First-principles data

compound & space group & system & functional & remark & binding energy (positive for attraction) [eV] \\
\hline
hexagonal Ru & P6₃/mmc & Ti-F complex (substitutional Ti and off-center substitutional F on two Ru sites), 96-site supercell, pair separation 3.44 Å, lattice-site separation 3.79 Å, 2 common host neighbors, F coordinated by 3 Ru & RPBE on rescaled r²SCAN geometries & the same calculation in r2SCAN missed its lab check on indium's pairs in Cu and Ag; may include binding to the vacancy beside F; the interaction reaches far, so further shells and periodic images may matter & -0.065 \\